{"formula": "Ni2GeSi (1 0 0) surface", "sg": "No. 4", "case": "13.8 Å thick", "xc": "MACE-MPA-0 (machine-learned potential)", "E_surf [J m-2]": 0.7}
{"formula": "Al3GaO6", "sg": "No. 8", "case": "Zn substituting for Ga, 1 of 4 replaced", "xc": "PBE", "net magnetic moment of the simulation cell (spin only) [Bohr magnetons]": 0.982, "maximum atom-resolved spin moment [Bohr magnetons]": 0.096}
{"formula": "Y2Ni2Al (1 0 0) surface", "sg": "No. 71", "case": "4.1 Å thick", "xc": "PBEsol", "vacuum work function [eV]": 3.5}
{"formula": "SnMoS4", "sg": "No. 8", "xc": "PBE+D3(BJ)", "density of states within about 0.2 eV of the Fermi energy [states/eV per atom]": 0.333}
{"formula": "Pb4Zr2HfSnO12", "sg": "No. 107", "xc": "PBE", "theoretical density [g/cm³]": 8.502, "⟨dNN⟩ [angstrom]": 2.159, "unit cell dimension a [angstrom]": 5.885, "lattice parameter c [angstrom]": 16.92, "average bond length from Sn to its 6 closest atoms [angstrom]": 2.095, "average bond length from Hf to its 6 closest atoms [angstrom]": 2.096}
{"formula": "Si2C3 (0 0 1) surface", "sg": "No. 12", "case": "4.2 Å thick", "xc": "PBEsol", "⟨dNN⟩ [angstrom]": 1.650, "film thickness (nucleus to nucleus) [angstrom]": 3.670, "separation of the closest pair of atoms [angstrom]": 1.388}
{"formula": "W2Mo2GeSi7", "sg": "Pm", "case": "neutral Ge-on-Mo antisite (site 2 of 2), 24-atom cell, from the pure elements", "xc": "PET-OMAD-S (machine-learned potential)", "formation energy [eV]": 4.8}
{"formula": "Sn2GeSeTe2 (11-20) surface", "sg": "No. 156", "case": "8.7 Å thick", "xc": "PBE", "ionization energy [eV]": 4.7}
{"formula": "TiIrSi2", "sg": "Pmc21", "case": "(010) surface, 13.9 Å film", "xc": "vdW-DF-cx", "remark": "doubtful: it includes the strain energy of another functional's geometry", "E_surf [J m-2]": 2.1}
{"formula": "SnCuO2", "sg": "No. 99", "case": "2D sheet, 3 ML", "xc": "PBE+D3(BJ)", "remark": "doubtful", "cleavage energy [J m-2]": 0.4}
{"formula": "Ag3Al4", "sg": "No. 139", "case": "Cd substituting for Al (next to 4 Ag and 8 Al), 1 of 20 replaced", "xc": "r²SCAN", "ΔE_sub [eV]": 0.4}
{"formula": "PtF4 (1 0 0) surface", "sg": "No. 43", "case": "7.0 Å thick", "xc": "PBEsol", "vacuum work function [eV]": 8.0}
{"formula": "Ta3AlSi2C5", "sg": "No. 8", "xc": "PBEsol", "theoretical density [g/cm³]": 9.735, "⟨dNN⟩ [angstrom]": 1.966, "unit cell dimension a [angstrom]": 4.573, "cell length b [angstrom]": 10.03, "lattice parameter c [angstrom]": 5.516, "interaxial angle β in the conventional cell [°]": 112.3}
{"formula": "Li2TaSbO6 (11-20) surface", "sg": "No. 148", "case": "7.8 Å thick", "xc": "HSE06@PBE", "theoretical smallest direct gap [eV]": 3.821}
{"formula": "FeB-type TiSi (0 1 0) surface", "sg": "No. 62", "case": "7.2 Å thick", "xc": "PBEsol", "E_surf [J m-2]": 2.2}
{"formula": "LaScTa2O8", "sg": "No. 8", "xc": "MACE-MPA-0 (machine-learned potential)", "highest Gamma-point phonon wavenumber of the calculated cell [1/cm]": 876.1}